Formula  Space group  System  Functional  Remark  Result
Zr-Rh compound ZrRh2  Pnma, no. 62  -  DFT-r2SCAN  -  DOS near EF (about ±0.4 eV) 0.655 states/eV per atom
Li2CaAg2As2 (lithium calcium silver arsenide)  R-3m, no. 166  (10-11) surface plane, 11.2 Å thick film  DFT-r2SCAN  -  specific surface energy 0.89 J/m2
Ba2MoW5Se6 (barium molybdenum tungsten selenide)  Pm, no. 6  -  DFT-r2SCAN  -  average distance between Mo and its 10 nearest neighbours 2.712 angstrom; average distance between W and its 10 nearest neighbours 2.709 angstrom
Nb5IrRh4  P4/mmm  (110) surface, 4.0 Å film  DFT-HSE06  -  WF 4.23 eV
CsKNa2Te2  P-3m1  (11-20) surface, 10.7 Å film  DFT-r2SCAN  -  electron affinity χ 1.79 eV
ScAl3Se4Te2  C2  -  DFT-PBEsol  doubtful: the cell and its end members may not have kept one structure  energy of mixing ΔE_mix (reference states: Sc2Se2Te and Al2Se2Te, both in space group Immm) 18.90 meV atom⁻¹
HfPt4S2Se8  -  antimony at the selenium position (Sb_Se) (site 6 of 8) in a sheet, on 1 of 16 sublattice sites  DFT-PBEsol  -  calculated energy gap between occupied and unoccupied states 0.000 eV
Cu3InSe4 (copper indium selenide)  I-42m, no. 121  (100) surface plane, 11.2 Å thick film  DFT-PBEsol  -  DOS near EF (about ±0.2 eV) 0.563 states/eV per atom
VPd3Te8 (vanadium palladium telluride)  C2/m, no. 12  bromine at the tellurium position (Br_Te) (site 1 of 3), on 1 of 24 sublattice sites  DFT-r2SCAN  not the ground state  DOS near EF (about ±0.4 eV) 0.507 states/eV per atom; electron spin polarization in an energy window around EF 22.82 %; total magnetic moment per cell 6.282 Bohr magnetons; largest local spin magnetic moment μ_spin 2.150 Bohr magnetons
B2 rhodium aluminide  -  cobalt at the rhodium position (Co_Rh), on 1 of 16 sublattice sites  AM05  doubtful: it includes the strain energy of another functional's geometry  energy of substitution 1.05 eV
SnZnSSe  -  indium at the zinc position (In_Zn) in a sheet, on 1 of 9 sublattice sites  DFT-HSE06  doubtful: the k-mesh, or the interpolation on it, may be too coarse  E_vac − E_VBM 4.27 eV
W-Fe-Zn compound WFe4Zn  F-43m, no. 216  cobalt at the iron position (Co_Fe), on 1 of 16 sublattice sites  DFT-HSE06  -  DOS near EF (about ±0.4 eV) 0.408 states/eV per atom; electron spin polarization in an energy window around EF 9.33 %; total magnetic moment per cell 34.33 Bohr magnetons; largest local spin magnetic moment μ_spin 2.872 Bohr magnetons